unsupported 8-cation-layer (101) slab cleaved from ferroelectric o-Hf0.5Zr0.5O2 (Pca21), polar axis c, Hf and Zr in alternate planes, 1×2 cell, with 3 × (F⁻ added on the positive face and O replaced by F on the negative face) per 74 Å² cell by r2SCAN+rVV10 (remark: not checked against measurements) → d_7,8 (cation layers numbered from the P+ surface) 1.690 Å
a free-standing (011) film of 8 cation layers cut from polar orthorhombic (Pca21) ZrO2, polar axis c, with 1 × (O replaced by NH) on each face per 38 Å² cell, faces named by its polarization as cut by r2SCAN+rVV10 (remark: not checked against measurements; the film left that phase as it relaxed, and what it became depends on the search) → d_7,8 (cation layers numbered from the P+ surface) 1.173 Å